- elemental silver in #225, calcium replacing silver at the intrinsic stacking fault on the (111) plane: r2SCAN (VASP) (remark: this method missed its lab check) change in fault energy per 1% of sites, estimated for a dilute random solid solution -0.9 mJ/m²
- reaction Ru(acac)2(CO)2(g) + chd(g) → Ru(s) + cyclo[CH2CH2CH2CH2CHCH](g) + 3 C2H4(g) + 6 CO(g), acac: acetylacetonate, chd: 1,3-cyclohexadiene: r2SCAN+rVV10//rev-vdW-DF2 (remark: this method missed its lab check, putting depositions too far uphill) reaction energy from total electronic energies 8.59 eV, free energy change of the reaction at 200 °C, 1 bar of each gas 2.01 eV, free energy change of the reaction at 300 °C, 1 bar of each gas 0.77 eV, free energy change of the reaction at 400 °C, 1 bar of each gas -0.45 eV